DFT results

PBEsol ΔSCF on r2SCAN geometries predicts that the Sc_Si-O_C complex in 4H-silicon carbide (4H polytype, charge +1, on the C site with 4 Si at 1.88 to 1.90 Å and the Si site with 4 C at 1.88 to 1.89 Å, atom: O with 3 Si at 1.92 to 1.93 Å and 1 Sc at 2.12 Å, part of the defect) (remark: such values missed their lab check) has a ΔEB(O 1s) relative to O_C (q = +2) of -0.39 eV.
r2SCAN ΔSCF gives an O atom (neighbours Ga at 1.85 Å (which has 4 O), Ga at 1.91 Å (3 O), Ga at 1.92 Å (4 O); 2.61 Å from the defect) at interstitial H (charge -1; as H on metal; nearest metals Ga at 1.5 Å, Ga at 2.2 Å, Ga at 2.7 Å, Ga at 2.8 Å and Ga at 2.9 Å) in glassy Ga2O3 (remark: not checked against measurements; a learned potential made the glass; usually not the lowest form at this charge; without the cell's charged background, about 0.2 eV higher per unit of positive charge) a XPS chemical shift ΔEb of the O 1s level relative to its mean in the defect-free film of -0.01 eV.